Q: What does HSE06 on r2SCAN geometries give for an O atom (bonded to 4 In; 2.68 Å from the defect) at an O vacancy holding one H (charge +1; as H on metal; the missing O was bonded to 1 In and 2 Ga; nearest metals Ga at 1.8 Å, In at 2.0 Å, Ga at 2.7 Å, Ga at 3.0 Å and In at 3.2 Å) in amorphous In-Ga-O with In:Ga = 1:1 (remark: such values missed their lab check; a learned potential made the glass)?
A: The electric quadrupole coupling constant C_Q of the O-17 nucleus is 2.10 MHz.